compound, symmetry, case, functional, remark, result
TaN (tantalum(III) nitride), "P-6m2, no. 187", "free-standing (0001) slab, 0.72 nm thick,, 5 atomic layers, both faces Ta-terminated", r2SCAN meta-GGA, "magnetic here, unlike the bulk, perhaps spuriously; functionals differ widely on its moments; another spin state competes", DOS at E_F 0.448 states/(eV atom)
densified amorphous SiO2, -, one He atom, PBE0-D3(BJ) on r2SCAN+rVV10 geometries, not checked against measurements; the glass is a bond-switching model, "dissolution energy at the most favourable site (referenced to the free gas, negative for binding, 5-cell median) -0.03 eV"
sapphire (aluminum(III) oxide), -, "C_Al-v_Al complex, charge 0, spin 1, about C1 symmetry, nucleus: O with 3 Al at 1.87 to 1.94 Å, 5.09 Å from the atom with the most spin", HSE06 hybrid DFT, the ground state is unsure, ¹⁷O isotropic hyperfine coupling constant -25.6 MHz; anisotropic ¹⁷O hyperfine coupling constant b (A∥ = a + 2b) -60.9 MHz; ¹⁷O quadrupole coupling constant -13.1 MHz; η 0.19; spin density integrated over the atom's Voronoi cell 0.784 electrons; s contribution to the site's PAW-sphere spin magnetisation 0.012 electrons
gaseous AuMe2, -, name: dimethylgold, ωB97X-D3(BJ), -, charge on the Au atom from Hirshfeld population analysis (HPA) 0.24 e; net Hirshfeld charge of each methyl (CH3) ligand -0.12 e; Hirshfeld N_α − N_β for the Au atom 0.36; unpaired spin population on each methyl ligand from Hirshfeld analysis 0.32
LaPd2Sb2, "P4/nmm, no. 129", r2SCAN structure, r2SCAN meta-GGA, -, "(ρ₀λ)_a, constant mean free path 18.3 ×10⁻¹⁶ Ω m²; resistivity–mean free path product for transport along c, constant-λ approximation 33.5 ×10⁻¹⁶ Ω m²; resistivity times electron mean free path (same λ for all states, from the directional mean of the conductivity) 21.6 ×10⁻¹⁶ Ω m²"
Al adatom on Al/Cu-terminated D513 Cu2Al3(10-10), -, "ideal cut, lowest-energy termination", r2SCAN meta-GGA, not checked against measurements; this ideal face wouldn't be stable in equilibrium, jump attempt frequency along [010] in Vineyard's harmonic transition state theory 45 THz; magnitude of the imaginary mode frequency at the saddle point for the hop along [010] 0.7 THz
Ir(MeCp)(chd) adsorbed on Ir(111), -, "chd: 1,3-cyclohexadiene", optB88-vdW//rev-vdW-DF2, the same calculation in rev-vdW-DF2 missed its lab check on binding energies, "adsorption Gibbs free energy ΔG_ads(T, p) at T = 200 °C and p = 10 Pa, harmonic approximation 0.13 eV; adsorption Gibbs free energy ΔG_ads(T, p) at T = 300 °C and p = 10 Pa, harmonic approximation 0.43 eV; adsorption Gibbs free energy ΔG_ads(T, p) at T = 400 °C and p = 10 Pa, harmonic approximation 0.72 eV"
"InGaZnO4 (amorphous, quench rate = 3 K/ps)", -, "H atom (of a hydroxyl; nearest O at 0.997 and 1.74 Å; its O has In at 2.19 Å (which has 6 O), In at 2.20 Å (5 O), In at 2.29 Å (5 O)) at interstitial H (charge +1; as a hydroxyl; nearest metals In at 2.5 Å, In at 2.7 Å, In at 2.7 Å, Zn at 2.7 Å and Ga at 2.7 Å)", LAK on r2SCAN geometries, "such values missed their lab check, which had only other elements; a learned potential made the glass", nuclear quadrupole coupling constant C_Q of ²H 0.200 MHz; quadrupole asymmetry parameter η 0.04